{"formula": "hexagonal RbScS2", "sg": "P63/mmc, #194", "xc": "r²SCAN", "E_form [eV/atom]": -2.03}
{"formula": "rhombohedral CaIn2CdCl6", "sg": "R3, #146", "xc": "PBEsol", "unit-cell parameter a [angstrom]": 7.351, "length of lattice vector c [angstrom]": 17.86, "crystallographic density Dx [g/cm3]": 3.546, "average distance from each atom to its closest neighbor [angstrom]": 2.726}
{"formula": "orthorhombic TiSn3O8", "sg": "Immm, #71", "case": "+1% (001) biaxial strain", "xc": "HSE06", "calculated lowest direct band-gap energy E_dir [eV]": 3.625, "harmonic average of the effective mass of holes over crystal directions [m₀]": 1.539, "energy difference ΔE with respect to the unstrained lattice [meV per atom]": 3.727, "average of the two in-plane principal stresses (tension taken as positive) [GPa]": 5.512}
{"formula": "rhombohedral BaCoZnAl", "sg": "R3m, #160", "xc": "SevenNet-0 (machine-learned potential)", "bulk modulus [GPa]": 49}
{"formula": "orthorhombic Hg2ZnTe3", "sg": "Immm, #71", "xc": "r²SCAN", "electronic density of states near the Fermi level (within about 0.2 eV) [states/eV per atom]": 0.521}
{"formula": "Nb2AuC", "sg": "P63/mmc", "case": "+3% biaxial strain in the (11-20) plane", "xc": "MACE-MPA-0 (machine-learned potential)", "energy difference ΔE with respect to the unstrained lattice [meV per atom]": 20.39, "average of the two in-plane principal stresses (tension taken as positive) [GPa]": 6.810}
{"formula": "monoclinic VSnSe3Te", "sg": "Pm, #6", "xc": "r2SCAN+D3(BJ)", "electronic density of states near the Fermi level (within about 0.2 eV) [states/eV per atom]": 0.485, "spin polarisation near the Fermi level [%]": 58.39, "highest spin moment of any atom [Bohr magnetons]": 1.604}
{"formula": "orthorhombic FePt2Pd", "sg": "Pmmm, #47", "xc": "PBEsol+DMFT", "largest screened d-shell local moment in the paramagnetic phase [Bohr magnetons]": 2.733, "instantaneous d-shell moment (maximum over sites) [Bohr magnetons]": 2.920}
{"formula": "triclinic Mg2CdAs2O8", "sg": "P-1, #2", "case": "constrained to the Mg2CuAs2O8 lattice", "xc": "PBEsol", "average distance from each atom to its closest neighbor [angstrom]": 1.775, "⟨dNN⟩ (Cd site, 4-fold coordination) [angstrom]": 2.161}
{"formula": "tetragonal BiTaO4 (bismuth tantalate)", "sg": "I41/amd, #141", "xc": "LDA", "harmonic average of the effective mass of holes over crystal directions [m₀]": 0.780}
{"formula": "rhombohedral Sc2TiVO6", "sg": "R3, #146", "xc": "MACE-MPA-0 (machine-learned potential)", "remark": "not the ground state", "bulk modulus [GPa]": 167}
{"formula": "trigonal TlCoCrO6", "sg": "P312, #149", "case": "constrained to the TlIrCrO6 lattice", "xc": "r²SCAN", "⟨dNN⟩ (Co site, 6-fold coordination) [angstrom]": 1.895}